When a neutral Ga atom interacting with a neutral Sb atom in vacuum (lowest electronic state found) is calculated with scalar-relativistic r²SCAN, the highest occupied orbital energy (2.2 Å apart) is -5.15 eV and the highest occupied orbital energy (2.4 Å apart) is -4.86 eV. When an isolated pair of neutral V and I atoms (lowest electronic state found) is calculated with scalar-relativistic r²SCAN, the highest occupied orbital energy (0.3 Å apart) is -5.95 eV, the highest occupied orbital energy (0.35 Å apart) is -5.24 eV, the highest occupied orbital energy (0.4 Å apart) is -5.54 eV, the highest occupied orbital energy (0.45 Å apart) is -5.60 eV, the highest occupied orbital energy (0.5 Å apart) is -4.91 eV and the highest occupied orbital energy (0.6 Å apart) is -4.18 eV.